Calculated properties

HSE06 hybrid DFT gives PtCoNi (space group P3m1) a DOS near E_F (about ±0.2 eV) of 0.384 states/eV per atom, a near-E_F spin polarization of -30.22 % and a highest spin moment of any atom of 2.187 μB.

optB88-vdW predicts that LuAg₄ (space group I4/m, no. 87) has a DOS near E_F (about ±0.2 eV) of 0.335 states/eV per atom.

HSE06 hybrid DFT gives Sr₂CuMn₃P₄ (space group P4̄m2, no. 115) a DOS near E_F (about ±0.2 eV) of 0.139 states/eV per atom, a near-E_F spin polarization of -17.13 % and a highest spin moment of any atom of 4.369 μB.

r2SCAN meta-GGA predicts that Ti₃SiC (space group Pm3̄m, no. 221) has a DOS near E_F (about ±0.2 eV) of 0.925 states/eV per atom.

HSE06 hybrid DFT predicts that TiTe₃ (space group P4/mmm, no. 123) (using the SnTe₃ cell parameters) has a DOS near E_F (about ±0.2 eV) of 0.281 states/eV per atom, a near-E_F spin polarization of 18.38 % and a highest spin moment of any atom of 1.663 μB.

MS1 gives Pd₄Si (space group P4/nmm, no. 129) (applied [100]–[001] shear of +1.2%) a DOS near E_F (about ±0.2 eV) of 0.390 states/eV per atom.

HSE06 hybrid DFT predicts that Zr₆GeSb (space group Pm3̄, no. 200) (using the Nb₆GeSb cell parameters) has a DOS near E_F (about ±0.2 eV) of 0.813 states/eV per atom.

DFT-LDA predicts that GeTeS₄ (space group P2/m, no. 10) has a DOS near E_F (about ±0.2 eV) of 0.126 states/eV per atom.

r2SCAN meta-GGA predicts that Na₂CdPb (space group Cmcm, no. 63) has a DOS near E_F (about ±0.2 eV) of 0.238 states/eV per atom.

DFT-LDA gives V₆NO (space group R3̄, no. 148) (using the Ti₆NO cell parameters) a DOS near E_F (about ±0.2 eV) of 1.232 states/eV per atom.

rSCAN gives ZrNbV₂Ge₂ (space group P4mm, no. 99) a DOS near E_F (about ±0.2 eV) of 0.402 states/eV per atom.

r²SCAN+rVV10 gives Sc₂PdSi₂ (space group C2/m, no. 12) (remark: doubtful: the average over energy may be far from the value at the Fermi level itself, and can even change the other way) a DOS near E_F (about ±0.2 eV) of 0.673 states/eV per atom.

LAK gives rutile TaO₂ (space group P4₂/mnm, no. 136) (uniaxial strain ε = +2.25% along [100]) a DOS near E_F (about ±0.2 eV) of 0.340 states/eV per atom.

DFT (PBEsol) gives RuCu₃Al₄ (space group Cmmm, no. 65) a DOS near E_F (about ±0.2 eV) of 0.338 states/eV per atom.

DFT (PBEsol) predicts that Mo₂S₃ (space group P2₁/m, no. 11) (uniaxial strain ε = +1% along [010]) has a DOS near E_F (about ±0.2 eV) of 0.432 states/eV per atom, a strain energy of 1.025 meV per atom and an applied uniaxial stress (σ > 0 for tension) of 2.165 GPa.

HSE06 hybrid DFT predicts that Mg₆SnAl (space group P4/mmm, no. 123) (+0.5% equibiaxial strain in (100)) has a DOS near E_F (about ±0.2 eV) of 0.347 states/eV per atom.

TASK predicts that Ti₄AuAsO₂ (space group P6̄m2, no. 187) has a DOS near E_F (about ±0.2 eV) of 0.428 states/eV per atom.

mBEEF gives VMo₈ (space group I4/mmm, no. 139) a DOS near E_F (about ±0.2 eV) of 0.524 states/eV per atom.

AM05 gives rhombohedral Bi (space group R-3m) (+0.75% shear strain between [1-100] and [11-20]) (remark: doubtful: the k-mesh, or the interpolation on it, may be too coarse) a DOS near E_F (about ±0.2 eV) of 0.117 states/eV per atom.

r2SCAN meta-GGA gives Nb₄AlGeC₂ (space group P6̄m2, no. 187) a DOS near E_F (about ±0.2 eV) of 0.350 states/eV per atom, a Hill-averaged shear modulus G_H of 103.9 GPa, a modulus of elasticity (Hill average) of 263.6 GPa, an elastic constant C11 of 292.2 GPa, an elastic constant C12 of 114.4 GPa and an elastic constant C13 of 152.6 GPa.

HISS predicts that CeNi (space group Cmcm, no. 63) has a DOS near E_F (about ±0.2 eV) of 0.609 states/eV per atom and a Fermi-surface average of v_F of 3.286 10⁵ m/s.

mBEEF predicts that HfTi5Si4 (space group P4/m) has a DOS near E_F (about ±0.2 eV) of 0.761 states/eV per atom.

r²SCAN+SOC gives Y2CoCu (space group P4/mmm) (remark: not the ground state) a DOS near E_F (about ±0.2 eV) of 0.621 states/eV per atom, a highest spin moment of any atom of 1.480 μB and a maximum absolute local orbital moment of 0.054 μB.

HSE06 hybrid DFT gives SnGeSi4C4 (space group Cm) (at 6 GPa) a DOS near E_F (about ±0.2 eV) of 0.058 states/eV per atom.

PBEsol+SOC gives β-Zr (space group Im-3m) a DOS near E_F (about ±0.2 eV) of 1.855 states/eV per atom and a Fermi-surface average of v_F of 3.981 10⁵ m/s.

DFT-LDA predicts that SnRe₂S₅Te (space group P3m1, no. 156) has a DOS near E_F (about ±0.2 eV) of 0.629 states/eV per atom.

vdW-DF-cx predicts that CoNiCuAl (space group P4mm, no. 99) has a DOS near E_F (about ±0.2 eV) of 0.956 states/eV per atom, a Fermi-surface average of v_F of 2.323 10⁵ m/s, a near-E_F spin polarization of -55.75 % and a highest spin moment of any atom of 1.457 μB.

LAK gives Cd₄SSe₂Te (space group P4/mmm, no. 123) (3 GPa) a DOS near E_F (about ±0.2 eV) of 0.069 states/eV per atom.

OFR2 gives LiMgPdSn-type MnFeCoGa (+0.75% equibiaxial strain in (001)) (remark: doubtful) a DOS near E_F (about ±0.2 eV) of 0.687 states/eV per atom, a Fermi-surface average of v_F of 1.211 10⁵ m/s, a near-E_F spin polarization of 87.90 % and a highest spin moment of any atom of 2.837 μB.

HSE12+SOC gives UIrGa₅ (space group P4/mmm, no. 123) (uniaxial strain ε = +1.5% along [100]) a DOS near E_F (about ±0.2 eV) of 0.348 states/eV per atom.

DFT (PBEsol) gives Hf₄Ru₃Co (space group Pmmm, no. 47) (+1% (001) biaxial strain, out-of-plane dimension fixed) a DOS near E_F (about ±0.2 eV) of 0.534 states/eV per atom, a near-E_F spin polarization of 26.18 %, a highest spin moment of any atom of 0.625 μB, a strain energy of 4.280 meV per atom and an average of the two in-plane principal stresses (tension taken as positive) of 4.431 GPa.

r2SCAN meta-GGA gives Ti₂Cu₃Ni (space group Cmmm, no. 65) a DOS near E_F (about ±0.2 eV) of 1.034 states/eV per atom, a Hill-averaged shear modulus G_H of 37.85 GPa, a modulus of elasticity (Hill average) of 104.6 GPa, a VRH Poisson's ratio of 0.382, a polycrystalline longitudinal sound velocity of 5.186 km s⁻¹ and a transverse sound velocity v_t of the polycrystalline aggregate of 2.264 km s⁻¹.